1. magnesium oxide (Fm-3m), pair made of a magnesium-site vacancy and magnesium-site titanium (V_Mg–Ti_Mg), charge 0, atom: O with 1 Ti at 2.00 Å and 5 Mg at 2.14 to 2.25 Å, 2.0 Å from the defect: PBEsol ΔSCF on r²SCAN geometries (remark: such values missed their lab check) O 1s binding energy shift with respect to the pristine bulk 0.62 eV